bare (110) face of molybdenum, reaction C8H18O3P* + H2 → OctPO3H2 + H* at a full inhibitor layer of octylphosphonic acid (bound by OctPO3H2 → PC8H18O3* + ½ H2; 5.9 per nm²), 10 Pa gas pressure, 1.54 nm² cell; transition-state theory on r2SCAN+rVV10 (remark: this method missed its lab check on layers' densities and losses); log10 of the reaction probability at 250 °C -13.8
amorphous HfO$_2$ with 6.7 OH/nm², reaction O-H* + Hf(NMe2)4 → O-Hf(NMe2)3* + HNMe2 (Hf(NMe2)4 = tetrakis(dimethylamido)hafnium) at a full inhibitor layer of 1,2-ethanedithiol (bound by ethanedithiol + OH* → C2H5S2* + H2O; 3.3 per nm²), less one molecule per cell,, 10 Pa gas pressure, 1.19 nm² cell; transition-state theory on HSE06-D3(BJ)//r2SCAN+rVV10 (remark: not checked against measurements; from a constrained structure, not a true saddle; one patch of a glass that a learned potential made; with estimated vibrations); log10 of the reaction probability at 250 °C 0.0
methylated amorphous SiO$_2$ as a model for SiOCH, with 2.8 Si–CH$_3$ nm⁻² and 1.4 OH nm⁻², reaction AlH3(NMe3) → AlH3* + NMe3 (AlH3(NMe3) = trihydrido(trimethylamine)aluminium) at a full inhibitor layer of (dimethylamino)trimethylsilane (bound by SiMe3(NMe2) + H* → SiC3H9* + C2H7N; 0.7 per nm²), 10 Pa gas pressure, 1.45 nm² cell; transition-state theory on HSE06-D3(BJ)//r2SCAN+rVV10 (remark: not checked against measurements; no saddle was found; one patch of a glass that a learned potential made; the products lie above the transition state; the slab may have a lower form; with estimated vibrations); log10 of the reaction probability at 250 °C -7.2
amorphous Al$_2$O$_3$ with 7.2 OH/nm², reaction O-H* + Si(nPr)Cl3 → O-Si(nPr)Cl2* + HCl (Si(nPr)Cl3 = trichloro(propyl)silane), 10 Pa gas pressure, 1.11 nm² cell; transition-state theory on optB88-vdW//r2SCAN+rVV10 (remark: r2SCAN+rVV10 missed its lab check on sticking probabilities; a lower path may exist; an adduct forms first, over the path's highest saddle; one patch of a glass that a learned potential made; other bonds change too; the slab has a lower form); log10 of the reaction probability at 250 °C -0.8